Simulation summary

| Formula | System | Method | Remark | Result |
|---|---|---|---|---|
| solid IrF6 | molecular crystal, space group Pnma, 4 formula units per primitive cell | r2SCAN-D4//rev-vdW-DF2 | the same calculation in rev-vdW-DF2 missed its lab check on differences between like compounds | static sublimation energy without vibrational contributions 44.1 kJ/mol; enthalpy change on sublimation at 298 K 39.1 kJ/mol; D4 dispersion contribution to the static sublimation energy 21.7 kJ/mol |
| sublimation reaction 1/2 W₂(O₂CCF₃)₄(s) = WC₄F₆O₄(g) | molecules joined by long bonds, space group P-1, 1 formula unit per primitive cell, hypothetical packing copied from the Mo analogue | PBE0-D4//rev-vdW-DF2 | the same calculation in rev-vdW-DF2 missed its lab check on differences between like compounds | static sublimation energy without vibrational contributions 387.5 kJ/mol; enthalpy change on sublimation at 298 K 379.9 kJ/mol |